First-principles data

Task: estimate the r2SCAN meta-GGA result for SrCa2SSe2 (Immm) (-2.4% biaxial strain in the (001) plane).
Answer: distance from sulfur to the furthest atom in its first coordination sphere 2.919 Å and strain along the (001) plane normal 1.536 %

Q: What does rVV10 give for LiS8 (P-1, No. 2) (at 4.5 GPa)?
A: The distance from sulfur to the furthest atom in its first coordination sphere is 1.925 Å and the relative change in volume ΔV/V_0 is -11.91 %.

Task: estimate the HSE06 hybrid DFT result for RhGaS (Pmn21, No. 31) (remark: doubtful: two programs disagree under PBEsol).
Answer: distance from sulfur to the furthest atom in its first coordination sphere 2.493 Å

Task: estimate the DFT (PBEsol) result for Ag2HgSnSTe3 (Cm, No. 8) (at 6 GPa).
Answer: distance from sulfur to the furthest atom in its first coordination sphere 2.783 Å and relative change in volume ΔV/V_0 -14.07 %

Task: estimate the r2SCAN+D3(BJ) result for HfZrS4 (C2/m, No. 12) (-3% uniaxial strain along [010]).
Answer: distance from sulfur to the furthest atom in its first coordination sphere 2.571 Å and average transverse strain 0.598 %

Task: estimate the r2SCAN meta-GGA result for Au2SbAsS4 (P1).
Answer: distance from sulfur to the furthest atom in its first coordination sphere 2.761 Å

Q: What does r2SCAN meta-GGA give for wurtz-stannite Ag2ZnSiS4 (-1% biaxial strain in the (001) plane)?
A: The distance from sulfur to the furthest atom in its first coordination sphere is 2.583 Å and the strain along the (001) plane normal is 0.791 %.

Q: What does HSE06 hybrid DFT give for Cs3TaS2Se2 (Fmm2) (-2% biaxial strain in the (001) plane)?
A: The distance from sulfur to the furthest atom in its first coordination sphere is 2.251 Å and the strain along the (001) plane normal is 1.216 %.

Task: estimate the HSE06 hybrid DFT result for NaAgHgGeSSe3 (P1, No. 1) (-1% biaxial strain in the (010) plane).
Answer: distance from sulfur to the furthest atom in its first coordination sphere 2.670 Å and strain along the (010) plane normal 1.246 %

Task: estimate the r2SCAN meta-GGA result for Sr2Hf3S8 (C2/m) (at 4 GPa).
Answer: distance from sulfur to the furthest atom in its first coordination sphere 2.918 Å and relative change in volume ΔV/V_0 -6.140 %

Q: What does r2SCAN meta-GGA give for PbCd2S3 (Imm2) (+1.5% uniaxial strain along [001])?
A: The distance from sulfur to the furthest atom in its first coordination sphere is 2.805 Å and the average transverse strain is -0.653 %.

Q: What does r2SCAN meta-GGA give for Cu2CdGeSSe3 (Cm) (at 4 GPa)?
A: The distance from sulfur to the furthest atom in its first coordination sphere is 2.524 Å and the relative change in volume ΔV/V_0 is -5.149 %.